Computed values

When the initial uptake of Hf(NO3)4 after the inhibitor aniline (100 Pa; a layer with a one-molecule gap in each cell wherever it stays) on bare Cu(111) versus amorphous SiO2 with 4.1 OH per nm² (precursor at 10 Pa) is calculated with transition-state theory on rev-vdW-DF2//r²SCAN+rVV10 (no better than guessing on published processes) (remark: this method missed its lab check on sticking probabilities; first steps on ideal surfaces, not a film's selectivity; one patch of a glass that a learned potential made; the slab has a lower form; this approach missed its lab check on selectivity; uptake on Cu(111) is rough), the log10 of the uptake rate on Cu(111) over that on SiO2 (150 °C) is 4.7, the log10 of the uptake rate on Cu(111) over that on SiO2 (250 °C) is 5.0 and the log10 of the uptake rate on Cu(111) over that on SiO2 (350 °C) is 5.2.